Calculated properties

1. amorphous ternary oxide containing indium and zinc in a mole ratio of 1 to 5, O atom (bonded to 4 Zn; 3.74 Å from the defect) at interstitial H (charge -1; as a hydroxyl; nearest metals Zn at 2.3 Å, Zn at 2.3 Å, In at 2.5 Å, Zn at 2.6 Å and Zn at 2.6 Å): HSE06 on r2SCAN geometries (remark: such values missed their lab check; a learned potential made the glass; it may ionize in a larger cell; metals trap two of the electrons, and in HSE06 such forms are almost never as stable as charge +1; includes a lasting rearrangement of the glass) ¹⁷O QCC (C_Q) -2.43 MHz
2. amorphous Ga2O3, O atom (bonded to 3 Ga; 3.78 Å from the defect) at an O vacancy holding one H (charge -1; as H on metal; the missing O was bonded to 3 Ga; nearest metals Ga at 1.3 Å, Ga at 1.6 Å, Ga at 2.6 Å, Ga at 3.5 Å and Ga at 3.5 Å): HSE06 on r2SCAN geometries (remark: such values missed their lab check; a learned potential made the glass; metals trap two of the electrons, and in HSE06 such forms are almost never as stable as charge +1) ¹⁷O QCC (C_Q) 5.13 MHz
3. amorphous phase of In-Ga-Zn-O with 1:1:4 cation stoichiometry, O atom (bonded to 1 In and 3 Zn at 1.98 to 2.12 Å), quenched sample no. 4, free of defects: HSE06 on r2SCAN geometries (remark: such values missed their lab check; a learned potential made the glass; the sign means little, as η is near 1) ¹⁷O QCC (C_Q) 1.60 MHz
4. amorphous In-Ga-Zn oxide (In:Ga:Zn = 2:1:2), O atom (bonded to 1 In, 1 Ga and 2 Zn; 2.96 Å from the defect) at an O vacancy holding one H (charge +1; as H on metal; the missing O was bonded to 2 In, 1 Ga and 1 Zn; nearest metals Zn at 1.9 Å, In at 2.2 Å, Ga at 2.4 Å, In at 2.6 Å and Zn at 3.1 Å): r²SCAN (remark: such values missed their lab check; a learned potential made the glass) ¹⁷O QCC (C_Q) -1.35 MHz, electric-field-gradient (EFG) asymmetry η 0.66